Calculations on polar orthorhombic (Pca21) Hf0.5Zr0.5O2 with Al on 6.25% of the cation sites, Ge on 3.12% of the cation sites and compensating vacancies on 1.56% of the O sites (stress-free, one quasi-random Zr15Hf14Al2GeO63 cell, uniform polarization reversal with oxygen crossing the cation planes, through Pbcm) with LDA (remark: not checked against measurements) yield an energy barrier to polarisation reversal, ΔEb of 152.6 meV per formula unit, an energy offset of the reversed-polarization state from the starting state, without dopant migration of 15.2 meV per formula unit and a ferroelectric polarization Ps along c, half of the total reversal 2P_s of 76.9 μC/cm2. Calculations on gaseous MoCpCl⁺ (quartet, cation of: chloro(cyclopentadienyl)molybdenum) with ωB97M-V//ωB97X-D3(BJ) (remark: the doublet is spin-contaminated, so the true gap may differ much) yield an electronic energy difference E(doublet) − E(quartet) of 0.50 eV. Calculations on the HCHO/β-Si3N4(0001) adsorption system with site densities of 6.0 per nm² for NH2 and 6.0 per nm² for NH (0.67 intact molecules per nm²) with r²SCAN+rVV10 (remark: at best metastable, as a reacted form is lower in r2SCAN+rVV10) yield a d_min(C_ads···N_surf), nonbonded of 2.73 angstrom, a largest Δr(C–O) upon adsorption of 0.008 angstrom and a largest Δr(C–H) upon adsorption of -0.005 angstrom. Calculations on the reaction Hf-O + H2O → Hf-OH + H-O of one molecule with one Hf-O bond in HfAl2O5 with an amorphous structure (at one 2.07 Å bond picked for a low transition state, with the attacked Hf bonded to 7 O, and the leaving O to 2 Al and 1 Hf at angles of 103° and 104° to the bond, in the product) with r²SCAN+rVV10 (remark: a learned potential made the glass; other bonds change too; the attacked bond doesn't fully break) yield a net Bader charge of the hafnium atom under attack of 2.63 e, a Bader charge on the leaving O atom of -1.44 e, a Bader charge on the O atom of the molecule of -1.27 e and a Bader effective charge of the H atom that undergoes transfer of 0.66 e.